* interstitial Ca in amorphous Ta3N5, q = +2, mean over supercells: HSE06 on r2SCAN geometries (remark: not checked against measurements; a learned potential made the glass; a lower path may be missing) barrier to migrate 10 Å from its lowest site 4.95 eV
* interstitial Sc in organosilicate glass (SiCOH) with a methyl-to-Si ratio of 1, q = +1, mean over supercells: HSE06 on r2SCAN geometries (remark: not checked against measurements; the glass is a bond-switching model; a lower path may be missing; a saddle is unconfirmed; charge or spin leaves the guest in some cells) barrier to migrate 10 Å from its lowest site 4.44 eV
* added nickel atom in amorphous SiO2 of low density, q = 0, mean over supercells: HSE06 on r2SCAN geometries (remark: not checked against measurements; the glass is a bond-switching model) barrier to migrate 10 Å from its lowest site 1.31 eV
* interstitial Y in amorphous Ta3N5, q = +3, mean over supercells: r2SCAN+rVV10 on r2SCAN geometries (remark: not checked against measurements; a learned potential made the glass; a lower path may be missing) barrier to migrate 10 Å from its lowest site 4.78 eV
* interstitial Co in amorphous ZnSnO3, q = +2, mean over supercells: HSE06 on r2SCAN geometries (remark: not checked against measurements; a learned potential made the glass; charge or spin leaves the guest in some cells; an electronic state is unsure) barrier to migrate 10 Å from its lowest site 1.79 eV
* added Mn atom in organosilicate glass (SiCOH), methyl-to-silicon ratio 2:3, q = +1, mean over supercells: r2SCAN (remark: not checked against measurements; the glass is a bond-switching model) barrier to migrate 10 Å from its lowest site 0.78 eV
* single Ag impurity atom in glassy SiO2 with 1 OH group to 6 Si, q = 0, mean over supercells: DD-PBE0 on r2SCAN geometries (remark: not checked against measurements; the glass is a bond-switching model; a lower path may be missing) barrier to migrate 10 Å from its lowest site 1.12 eV
* single Ge impurity atom in glassy SiO2 with 1 OH group to 6 Si, q = 0, mean over supercells: DD-PBE0 on r2SCAN geometries (remark: not checked against measurements; the glass is a bond-switching model) barrier to migrate 10 Å from its lowest site 3.29 eV